| Compound | Symmetry | Case | Theory | Remark | Result | experiment |
|---|---|---|---|---|---|---|
| TaNb4Ga3 | C2/c | - | optB88-vdW | - | density of states within about 0.4 eV of the Fermi level 0.669 states/eV per atom | - |
| triclinic InGa$_2$BNP$_3$ | P1 | - | r2SCAN | - | density 4.663 g/cm³; mean distance to the nearest neighbour 1.949 Å; lattice constant a 5.114 Å; lattice constant b 5.130 Å; lattice constant c 6.136 Å; mean distance from Ga to its nearest neighbour 2.052 Å | - |
| Sc4Zr | I4/m | (110) surface, 15.2 Å film | HSE06 | - | calculated band gap 0.00 eV | - |
| orthorhombic Ca$_2$Ga$_2$O$_5$ | Ima2 | substitutional Co on the Ga site (4-fold site), x_Co = 25% | HSE06 | doubtful | calculated widest gap near the Fermi level 3.248 eV; calculated gap between filled and empty levels 3.248 eV | - |
| hexagonal ScAgSn | P6$_3$mc | substitutional Cd on the Sn site, 1 of 12 replaced | HSE06 | - | density of states within about 0.4 eV of the Fermi level 0.238 states/eV per atom | - |
| rhombohedral Mo$_2$CoNiSi$_2$ | R3m | - | PBEsol | - | energy of formation -0.13 eV/atom | - |
| Se | Cmcm | (001) surface, 11.3 Å film | r2SCAN | - | work function 4.78 eV | Se (grey, P3121): work function 5.9 eV |
| ScAuAg | - | (110) film, about 7 Å thick, with Cu for the outermost Ag | PBEsol | - | work function 4.02 eV | - |
| BaTl2S2 | R-3m | - | r2SCAN+rVV10 | - | shear modulus (Hill average) 15.69 GPa; Young's modulus (Hill average) 39.94 GPa; elastic constant C11 57.36 GPa; elastic constant C12 20.57 GPa; elastic constant C13 22.23 GPa; elastic constant C33 30.73 GPa | - |
| rhombohedral Mg$_4$Au$_3$Cu | R-3m | substitutional Pd on the Au site (14-fold site), 1 of 12 replaced | PBEsol | - | density of states within about 0.4 eV of the Fermi level 0.278 states/eV per atom | - |
| cubic CuMn$_5$S$_8$ | F-43m | neutral S monovacancy (next to 1 Cu and 3 Mn), 28-atom supercell, referenced to the pure elements | r2SCAN | doubtful: it includes the strain energy of another functional's geometry | defect formation energy 1.87 eV | - |
| monoclinic Hf$_2$S$_3$Se | Pm | atomically thin sheet, 2-layer-thick film | HSE06+D3 | doubtful | electron affinity 5.01 eV | - |